Calculated properties

Compound, Case, Method, Remark, Result
"OH adsorbed on hydroxylated α-Al2O3(0001), with 5.1 terminal OH and 5.1 bridging OH per nm²", "non-dissociative adsorption, θ = 0.73 nm⁻²", RPBE-D3//r2SCAN+rVV10, "not checked against measurements; the gap nearly closes, so it's sensitive to the cell and method; at best metastable, as a reacted form is lower in r2SCAN+rVV10; a bond of the surface opens", binding energy to the surface (negative if bound) -1.31 eV
Ru(acac)3 adsorbed on Si-precovered Ru(10-15) (5.9 Si/nm²), "1.69 nm² cell, acac: acetylacetonate", rev-vdW-DF2, this method missed its lab check on clean surfaces, ΔE_ads (negative for stable adsorption) -1.88 eV
N2H4 on Rh(211) at an initial Cp coverage of 1.7 nm⁻², 1.78 nm² surface supercell, optB88-vdW//rev-vdW-DF2, the same calculation in rev-vdW-DF2 missed its lab check on clean surfaces; the search may have missed a lower arrangement of the layer, ΔE_ads (negative for stable adsorption) -1.45 eV
CO2 at Si-terminated WSi2(112) (tetragonal polymorph) precovered by 9.6 CO per nm², 1.24 nm² surface supercell, r2SCAN+rVV10//rev-vdW-DF2, the same calculation in rev-vdW-DF2 missed its lab check on clean surfaces; the surface itself rearranges; the layer rearranges into a lower form than its reference; an adsorbed state may be short-lived; the layer has a lower arrangement that the search missed; the search may have missed a lower arrangement of the layer; may include a further rebuilding of the surface; the layer is metastable, ΔE_ads (negative for stable adsorption) 0.64 eV
SiHCl3 adsorbed on Ru/Si-terminated CsCl-type RuSi(110) precovered with 3.1 PF3 per nm², 0.97 nm² surface supercell, rev-vdW-DF2, this method missed its lab check on clean surfaces, ΔE_ads (negative for stable adsorption) -0.44 eV
surface-bound Al(CH2CHCH2)(CH3)2 on aluminum-terminated NiAl(100), -, r2SCAN+rVV10//rev-vdW-DF2, the same calculation in rev-vdW-DF2 missed its lab check, ΔE_ads (negative for stable adsorption) -2.80 eV; formation energy E_f with respect to solid aluminum and gaseous CH4 and H2 2.24 eV
"ZnEt2 adsorbed on fluorinated wurtzite ZnO(0001), with 5.6 bridging F per nm²", "non-dissociative adsorption, θ = 0.92 nm⁻²", HSE06-D3//r2SCAN+rVV10, not checked against measurements; the slab has an unscreened polarization field; a bond of the surface opens, binding energy to the surface (negative if bound) -1.65 eV
CH3 on Al/Rh-terminated RhAl(110) at an initial Al adatom coverage of 9.9 × 10¹⁴ cm⁻², 1.01 nm² surface supercell, optB88-vdW//rev-vdW-DF2, the same calculation in rev-vdW-DF2 missed its lab check on clean surfaces, ΔE_ads (negative for stable adsorption) -2.81 eV; adsorption energy relative to that on the clean surface (positive = destabilized) -0.98 eV
MoCl5 adsorbed on Si-terminated Mo3Si(110) precovered with 8.9 Si per nm², 1.35 nm² cell, RPBE//rev-vdW-DF2, the same calculation in rev-vdW-DF2 missed its lab check on clean surfaces; it may split as it lands, ΔE_ads (negative for stable adsorption) -1.45 eV; adsorption energy relative to that on the clean surface (positive = destabilized) 0.57 eV
AlMe2(OiPr) adsorbed on bare hexagonal La2O3(0001), "non-dissociative adsorption, θ = 0.83 nm⁻²", RPBE-D3//r2SCAN+rVV10, "not checked against measurements; counts from the monomer, though the vapour can be largely dimers", binding energy to the surface (negative if bound) -2.53 eV
MoH2Cp2 adsorbed on Si-terminated tetragonal MoSi2(112) precovered with 3.0 (Cp) per nm², 1.65 nm² surface supercell, r2SCAN+rVV10//rev-vdW-DF2, the same calculation in rev-vdW-DF2 missed its lab check on clean surfaces; the search may have missed a lower arrangement of the layer, ΔE_ads (negative for stable adsorption) -1.09 eV
CH3OH adsorbed on Mo(110) precovered with 2.3 (EtCp) per nm², 1.75 nm² cell, r2SCAN+rVV10//rev-vdW-DF2, the same calculation in rev-vdW-DF2 missed its lab check on clean surfaces, ΔE_ads (negative for stable adsorption) -0.54 eV
adsorbed H2 on Al-terminated Al3Ti(110) carrying 8.6 pre-adsorbed I per nm², 1.4 nm² surface supercell, RPBE//rev-vdW-DF2, the same calculation in rev-vdW-DF2 missed its lab check on clean surfaces; the surface itself rearranges; the layer rearranges into a lower form than its reference; the layer has a lower arrangement that the search missed; the search may have missed a lower arrangement of the layer; may include a further rebuilding of the surface, ΔE_ads (negative for stable adsorption) 0.02 eV; adsorption energy relative to that on the clean surface (positive = destabilized) 0.01 eV
surface-bound CH3CHNCH3 on aluminum-terminated Ni2Al3(10-11), -, optB88-vdW//rev-vdW-DF2, the same calculation in rev-vdW-DF2 missed its lab check, "ΔE_ads (negative for stable adsorption) -2.39 eV; energy of formation from CH4(g), NH3(g) and H2(g) 1.02 eV"
atomic I adsorbed on Al-terminated γ-TiAl(110) precovered with 17.5 Al per nm², 1.37 nm² cell, RPBE//rev-vdW-DF2, the same calculation in rev-vdW-DF2 missed its lab check on clean surfaces, ΔE_ads (negative for stable adsorption) -2.50 eV; adsorption energy relative to that on the clean surface (positive = destabilized) -0.31 eV
"O2 adsorbed on fluorinated anatase TiO2(001), with 4.7 terminal F per nm²", "coverage 0.78 per nm², intact", r2SCAN+rVV10, not checked against measurements; the real surface's reconstruction is left out, binding energy to the surface (negative if bound) -0.17 eV
HNMe2 adsorbed on bare β-Si3N4(10-10), "non-dissociative adsorption, θ = 0.76 nm⁻²", rev-vdW-DF2//r2SCAN+rVV10, not checked against measurements; a bond of the surface opens, binding energy to the surface (negative if bound) -2.64 eV
CH3CH2OH/GaSb(110) (bare surface), "non-dissociative adsorption, θ = 0.63 nm⁻²", ωB97M-V//r2SCAN+rVV10, the same calculation in r2SCAN+rVV10 missed its lab check, binding energy to the surface (negative if bound) -1.02 eV
HI adsorbed on the Ir(111) surface precovered with 7.8 × 10^14 Cl atoms/cm², 1.03 nm² surface supercell, optB88-vdW//rev-vdW-DF2, "the same calculation in rev-vdW-DF2 missed its lab check on clean surfaces; the layer rearranges into a higher form than its reference, and a lower one may exist; the search may have missed a lower arrangement of the layer", ΔE_ads (negative for stable adsorption) -0.42 eV
CH3CH2CH3 adsorbed on Al/Cu-terminated η2-CuAl(001) (axes b < c < a), -, optB88-vdW//rev-vdW-DF2, the same calculation in rev-vdW-DF2 missed its lab check, ΔE_ads (negative for stable adsorption) -0.38 eV; formation energy referenced to gas-phase CH4 and H2 0.96 eV
atomic I on Co-precovered (20.5 nm⁻²) Co/Si-terminated CoSi(100), 1.17 nm² surface supercell, RPBE//rev-vdW-DF2, the same calculation in rev-vdW-DF2 missed its lab check on clean surfaces, ΔE_ads (negative for stable adsorption) -2.57 eV; adsorption energy relative to that on the clean surface (positive = destabilized) -0.38 eV
MgCp2 adsorbed on bare Cu2O(111), "non-dissociative adsorption, θ = 0.81 nm⁻²", rev-vdW-DF2//r2SCAN+rVV10, "not checked against measurements; partly dissociated, with a bond stretched by over 18%; a bond of the surface opens", binding energy to the surface (negative if bound) -2.38 eV
CH3CH2NHCH3 adsorbed on the Co/Si termination of CoSi2(110), -, optB88-vdW//rev-vdW-DF2, the same calculation in rev-vdW-DF2 missed its lab check, "ΔE_ads (negative for stable adsorption) -1.31 eV; energy of formation from CH4(g), NH3(g) and H2(g) 1.12 eV"
"SF6 adsorbed on hydroxylated bixbyite Y2O3(111), with 3.1 bridging OH per nm²", "coverage 0.52 per nm², intact", HSE06-D3//r2SCAN+rVV10, "not checked against measurements; at best metastable, as a reacted form is lower in r2SCAN+rVV10", binding energy to the surface (negative if bound) -0.42 eV